Within MACE-MPA-0 (machine-learned potential), CaYO4 (Cm) is found to have a polycrystalline shear modulus in the Voigt-Reuss-Hill approximation of 36.99 GPa, a Young's modulus (Voigt–Reuss–Hill average) of 98.06 GPa, an isotropic Poisson ratio (VRH) of 0.326, a polycrystalline longitudinal sound velocity of 6.169 km s⁻¹, a polycrystalline shear wave velocity of 3.137 km s⁻¹ and a θD^el of 432.1 K.
HgIn2PbICl3 (Cm) was studied in PET-OMat-S+D3(BJ) (machine-learned potential), where its polycrystalline shear modulus in the Voigt-Reuss-Hill approximation equals 8.09 GPa, its Young's modulus (Voigt–Reuss–Hill average) equals 21.08 GPa, its highest Γ-point phonon frequency of the simulation cell equals 181.5 cm-1, its formation energy referenced to the C2/m phases of HgIn2PbCl4 and HgIn2PbI4 equals 2.814 meV/atom, its isotropic Poisson ratio (VRH) equals 0.302 and its polycrystalline longitudinal sound velocity equals 2.215 km s⁻¹.
Within GFN1-xTB (tight binding), BeCuAgCl4 (I-4) is found to have a polycrystalline shear modulus in the Voigt-Reuss-Hill approximation of 6.53 GPa, a Young's modulus (Voigt–Reuss–Hill average) of 18.28 GPa, a highest Γ-point phonon frequency of the simulation cell of 540.5 cm-1, a formation energy referenced to the I-42m phases of BeCu2Cl4 and BeAg2Cl4 of -6.360 meV/atom, an isotropic Poisson ratio (VRH) of 0.398 and a polycrystalline longitudinal sound velocity of 3.478 km s⁻¹.
Within PBEsol, RuTlF6 (R-3m) is found to have a polycrystalline shear modulus in the Voigt-Reuss-Hill approximation of 7.28 GPa, a Young's modulus (Voigt–Reuss–Hill average) of 19.31 GPa, an elastic stiffness constant C11 of 32.38 GPa, an elastic stiffness constant C12 of 15.45 GPa, an elastic stiffness constant C13 of 9.15 GPa and an elastic stiffness constant C33 of 34.14 GPa.
Ti6Rh8NiPd (I4/mmm) was studied in PET-OMat-S (machine-learned potential), where its polycrystalline shear modulus in the Voigt-Reuss-Hill approximation equals 53.17 GPa, its Young's modulus (Voigt–Reuss–Hill average) equals 145.5 GPa, its highest Γ-point phonon frequency of the simulation cell equals 329.5 cm-1, its formation energy referenced to the P4/mmm phases of Ti3Rh4Pd and Ti3Rh4Ni equals -3.377 meV/atom, its isotropic Poisson ratio (VRH) equals 0.368 and its polycrystalline longitudinal sound velocity equals 5.307 km s⁻¹.
ZrMnZn2Cu2 (Imm2) was studied in PET-OMat-S (machine-learned potential), where its polycrystalline shear modulus in the Voigt-Reuss-Hill approximation equals 56.08 GPa, its Young's modulus (Voigt–Reuss–Hill average) equals 142.8 GPa, its highest Γ-point phonon frequency of the simulation cell equals 319.6 cm-1, its formation energy referenced to the F-43m phases of ZrMnZn4 and ZrMnCu4 equals -35.24 meV/atom, its isotropic Poisson ratio (VRH) equals 0.273 and its polycrystalline longitudinal sound velocity equals 4.826 km s⁻¹.
Within PBEsol, K2Li2RhO4 (C2/m) is found to have a polycrystalline shear modulus in the Voigt-Reuss-Hill approximation of 42.08 GPa, a Young's modulus (Voigt–Reuss–Hill average) of 107.2 GPa, a highest spin magnetic moment among all atomic sites of 0.539 μB and an isotropic Poisson ratio (VRH) of 0.273.
Within MACE-MPA-0 (machine-learned potential), MnFe2Pt (I4/mmm) (remark: not the ground state; doubtful: it relaxed to a cell whose proportions differ from the given one's by over 8%) is found to have a polycrystalline shear modulus in the Voigt-Reuss-Hill approximation of 76.05 GPa, a Young's modulus (Voigt–Reuss–Hill average) of 194.8 GPa, an elastic stiffness constant C11 of 296.7 GPa, an elastic stiffness constant C12 of 140.5 GPa, an elastic stiffness constant C13 of 126.5 GPa and an elastic stiffness constant C33 of 128.4 GPa.
V3RhPt4 (Amm2) was studied in MACE-MPA-0 (machine-learned potential), where its polycrystalline shear modulus in the Voigt-Reuss-Hill approximation equals 87.10 GPa, its Young's modulus (Voigt–Reuss–Hill average) equals 231.1 GPa, its highest Γ-point phonon frequency of the simulation cell equals 201.6 cm-1, its formation energy referenced to the Amm2 phases of V3Rh5 and V3Pt5 equals -27.21 meV/atom, its isotropic Poisson ratio (VRH) equals 0.327 and its polycrystalline longitudinal sound velocity equals 4.767 km s⁻¹.
Within SevenNet-0 (machine-learned potential), Mn3Al3Si2Ge (Fmm2) is found to have a polycrystalline shear modulus in the Voigt-Reuss-Hill approximation of 51.63 GPa, a Young's modulus (Voigt–Reuss–Hill average) of 139.6 GPa, a highest Γ-point phonon frequency of the simulation cell of 386.6 cm-1, a formation energy referenced to the I4mm phases of MnAlSi and MnAlGe of 9.908 meV/atom, an isotropic Poisson ratio (VRH) of 0.352 and a polycrystalline longitudinal sound velocity of 6.450 km s⁻¹.
BaMgY2O5 (Immm) was studied in PBEsol, where its polycrystalline shear modulus in the Voigt-Reuss-Hill approximation equals 79.42 GPa, its Young's modulus (Voigt–Reuss–Hill average) equals 199.6 GPa, its isotropic Poisson ratio (VRH) equals 0.257, its polycrystalline longitudinal sound velocity equals 6.505 km s⁻¹ and its polycrystalline shear wave velocity equals 3.723 km s⁻¹.
Within HSE06, FrAgSnCl2F4 (C2) is found to have a polycrystalline shear modulus in the Voigt-Reuss-Hill approximation of 5.43 GPa, a Young's modulus (Voigt–Reuss–Hill average) of 14.37 GPa, a formation energy referenced to the P312 phases of FrAgSnF6 and FrAgSnCl6 of -13.19 meV/atom, an isotropic Poisson ratio (VRH) of 0.323, a polycrystalline longitudinal sound velocity of 2.243 km s⁻¹ and a polycrystalline shear wave velocity of 1.148 km s⁻¹.